Computed values

crystal & symmetry & system & functional & remark & result & measured \\
\hline
hafnium tin platinum selenide HfSnPtSe6 & #156 & - & r2SCAN+D3(BJ) & - & density 7.345 g/cm³; mean distance to the nearest neighbour 2.626 Å; lattice constant a 3.757 Å; lattice constant c 17.87 Å; mean distance from the Hf site to its 6 nearest neighbours 2.666 Å & - \\
calcium scandium niobium oxide Ca2ScNbO6 & #123 & - & MS2 & - & hole mass (harmonic mean over directions) 1.371 m_e & - \\
Mg2Cd2S3Se & #25 & - & DFT (r2SCAN) & - & onset of strong absorption (10 per μm) 3.804 eV; reflectance at 589 nm 16.39 %; refractive index at 589 nm 2.361; extinction coefficient at 589 nm 0.000; refractive index at 193 nm 2.444; extinction coefficient at 193 nm 1.532 & - \\
W3MoSe4Te4 & #8 & +2% [100] uniaxial strain & r2SCAN+D3(BJ) & doubtful & mean electron effective mass 0.53 electron masses & - \\
calcium technetium fluoride CaTcF6 & #149 & - & WC & - & volume 14 Å³ per atom & - \\
titanium tungsten selenide TiWSe4 & #10 & - & rVV10 & - & bulk modulus 44 GPa & - \\
Ca2P2O7 & C2/m & - & r2SCAN+D3(BJ)-ATM & - & mean electronic relative permittivity 2.638; long-wavelength refractive index (mean over directions) 1.624 & Ca2P2O7 (phase not stated): refractive index 1.585 (at 589 nm) \\
ε-In2S3 & - & +1.8% shear deformation between [11-20] and [1-100] & hybrid DFT (HSE06) & - & calculated smallest direct gap 1.687 eV; hole mass (harmonic mean over directions) 0.646 m_e; energy relative to the unstrained cell 0.632 meV/atom; shear stress 0.508 GPa & unstrained In2S3 (β, I41/amd): smallest direct gap 2.03 eV (300 K, optical) \\
gallium aluminum nitride GaAlN2 & #12 & - & hybrid DFT (HSE06) & - & calculated band gap 1.4 eV & - \\
YCuZnIn2 intermetallic & #107 & - & WC & doubtful: it includes the strain energy of another functional's geometry & formation energy -0.3 eV per atom & - \\
Fe7Ni2 intermetallic & #164 & +2.4% isotropic strain within the (0001) plane & BEEF-vdW & - & net magnetic moment 2.2 μB per atom & - \\
indium tin antimonide InSnSb & #186 & - & MACE-MPA-0 (machine-learned potential) & - & volume 31 Å³ per atom & - \\
NbZrW2C4 & Imma & Imma order with 62% unlike pairs & hybrid DFT (HSE06) & - & density of states within about 0.4 eV of the Fermi level 0.315 states/eV per atom & - \\
CS2 & #60 & P = 6 GPa & HISS & - & mean electron effective mass 0.73 electron masses & - \\
vanadium cobalt silicide VCoSi & #166 & - & AM05 & - & calculated band gap 0.2 eV & - \\
indium aluminum arsenide In4AlAs5 & #8 & +0.75% isotropic strain within the (100) plane & hybrid DFT (HSE06) & - & calculated band gap 0.7 eV & - \\